DFT results

crystal & case & theory & remark & initial-state zinc 1s core-electron binding energy minus its mean value in the film without defects [eV] & initial-state ΔBE(Zn 1s) vs. the same atom without the defect [eV] \\
\hline
reduced-density amorphous InGaZnO₄ (ρ = 5.53 g cm⁻³) & Zn atom (bonded to 4 O; 3.62 Å from the defect) at an O vacancy (charge 0; the missing O was bonded to 1 In, 1 Ga and 2 Zn; nearest metals In at 1.9 Å, Zn at 2.0 Å, Zn at 2.2 Å, Ga at 2.3 Å and Zn at 3.6 Å) & r2SCAN meta-GGA & not checked against measurements; a learned potential made the glass; with the core hole its sign may differ & 0.08 & 0.20 \\